DFT results

* WSi3C4 (space group P3m1): GFN1-xTB (tight binding) DOS near E$_{F}$ (about ±0.2 eV) 0.250 states/eV per atom, shear modulus (VRH average) 96.51 GPa, Hill-averaged Young's modulus 247.3 GPa, single-crystal elastic constant C11 320.2 GPa, single-crystal elastic constant C12 121.3 GPa, single-crystal elastic constant C13 104.7 GPa